compound & symmetry & method & formation enthalpy [eV per atom] \\
\hline
As$_3$In$_5$P$_2$ & C2 & r²SCAN+rVV10 & -0.4 \\
Ba$_4$FGe$_4$H$_5$Pd$_2$Rh$_2$Sr & Imm2 & DFT (r2SCAN) & -1.0 \\